Calculated properties

Formula  System  Theory  Remark  Signed distance from the film's outermost cation plane to its outermost oxygen atom (outward positive) [Å]
ferroelectric orthorhombic (Pca2_1) Hf0.5Zr0.5O2(001) sandwiched between short-circuited Si-terminated CoSi2(001) electrodes  8 cation planes thick, ordered alloy, fluorite-type CoSi2 strained to fit the film, abrupt single-domain model, polarization counted from cubic fluorite, with 1/2 H added for each outermost cation at its top interface, polarized toward the top interface, at the interface that the polarization points toward  r2SCAN+rVV10  not checked against measurements; the electrode is strained by up to 5.1%  0.69